{"formula": "CrCu3Se4", "sg": "P-43m", "xc": "r2SCAN", "density of states within about 0.4 eV of the Fermi level [states/eV per atom]": 0.384, "spin polarisation near the Fermi level [%]": 58.20, "largest spin moment on one atom [μB]": 1.846}
{"formula": "ordered In0.5Al0.5Sb", "sg": "R3m", "case": "+1.6% strain applied along the [11-20] axis", "xc": "optB86b-vdW", "energy relative to the unstrained cell [meV/atom]": 1.548, "uniaxial stress, positive in tension [GPa]": 0.955}
{"formula": "calcite-type magnesium carbonate", "xc": "GLLB-SC", "electron effective mass [electron masses]": 1.86}
{"formula": "CaCu2InS4", "sg": "I-42m", "xc": "BEEF-vdW", "density of states within about 0.2 eV of the Fermi level [states/eV per atom]": 0.308}
{"formula": "ordered Sn0.125Ge0.75Si0.125", "sg": "P3m1", "xc": "PBEsol", "lowest optical phonon at the zone centre (negative if imaginary) [cm⁻¹]": 41.05}
{"formula": "ScInGaAl", "sg": "Pmmm", "xc": "revTPSS", "remark": "doubtful", "mean Fermi velocity [10⁵ m/s]": 5.978}
{"formula": "CuCdI3", "sg": "C2/m", "xc": "SevenNet-0+D3(BJ) (machine-learned potential)", "formation energy [eV per atom]": -0.65}
{"formula": "MgAlSiN3", "sg": "P21", "xc": "GW (G₀W₀@HSE06)", "theoretical band gap [eV]": 6.47}
{"formula": "VInSbF6", "sg": "P3", "case": "(0001)-plane biaxial strain: +2%, cell clamped out of plane", "xc": "HSE12s", "theoretical band gap [eV]": 3.08}
{"formula": "LaPtAl4Ge2", "sg": "R-3m", "xc": "PBEsol", "density of states within about 0.2 eV of the Fermi level [states/eV per atom]": 0.240, "shear modulus (Hill average) [GPa]": 49.33, "Young's modulus (Hill average) [GPa]": 125.6, "elastic constant C11 [GPa]": 167.5, "elastic constant C12 [GPa]": 61.33, "elastic constant C13 [GPa]": 53.35}
{"formula": "TiTaAl6", "sg": "P4/mmm", "xc": "vdW-DF-cx", "density of states within about 0.2 eV of the Fermi level [states/eV per atom]": 0.280}
{"formula": "BaPdGe3", "sg": "I4mm", "case": "-3% strain applied along the [110] axis", "xc": "SevenNet-l3i5 (machine-learned potential)", "remark": "without LO-TO splitting", "highest zone-center phonon [cm⁻¹]": 182}
{"formula": "NbTaRuC", "sg": "P-6m2", "xc": "PET-OMAD-S (machine-learned potential)", "lowest optical phonon at the zone centre (negative if imaginary) [cm⁻¹]": 39.31}
{"formula": "BeHg3Te3S", "sg": "R3m", "xc": "HSE06", "volume [Å³ per atom]": 29.2}
{"formula": "BeZnCdTe3", "sg": "Cc", "xc": "AK13", "mean electronic relative permittivity": 6.861, "long-wavelength refractive index (mean over directions)": 2.619}
{"formula": "Sc3NbO", "sg": "Pm-3m", "xc": "MS-PBEl", "density of states within about 0.4 eV of the Fermi level [states/eV per atom]": 1.099}
{"formula": "Sn2AlNbO6", "sg": "Pmm2", "xc": "r²SCAN+rVV10", "remark": "doubtful", "hole mass (harmonic mean over directions) [m_e]": 0.469}
{"formula": "RuRh4Ga5", "sg": "P4/mmm", "case": "constrained to the RuRh4Al5 lattice", "xc": "PBEsol+SOC", "density of states within about 0.2 eV of the Fermi level [states/eV per atom]": 0.271}
{"formula": "RbLiMgS2", "sg": "I-4m2", "case": "on the lattice of CsLiMgS2", "xc": "r2SCAN", "theoretical band gap [eV]": 3.63}
{"formula": "Mg3Cu4Al", "sg": "P4/mmm", "case": "constrained to the Mg3Rh4Al lattice", "xc": "PBEsol", "phonon-limited resistivity at 300 K [μΩ cm]": 5.7}
{"formula": "Mo4AlC2As", "sg": "P-6m2", "xc": "PBEsol", "phonon-limited resistivity at 300 K [μΩ cm]": 51.9}
{"formula": "NiAl3 (nickel trialuminide)", "sg": "C2/m", "case": "+2% strain applied along the [100] axis", "xc": "r2SCAN", "lowest optical phonon at the zone centre (negative if imaginary) [cm⁻¹]": 93.14}
{"formula": "SrMg2Y", "sg": "Fm-3m", "xc": "LDA", "density of states within about 0.2 eV of the Fermi level [states/eV per atom]": 1.106, "mean Fermi velocity [10⁵ m/s]": 2.908, "shear modulus (Hill average) [GPa]": 16.80, "Young's modulus (Hill average) [GPa]": 43.04, "elastic constant C11 [GPa]": 42.11, "elastic constant C12 [GPa]": 28.10}
{"formula": "LaAg2SnGe", "sg": "I4mm", "xc": "PBEsol", "formation energy [eV per atom]": -0.49}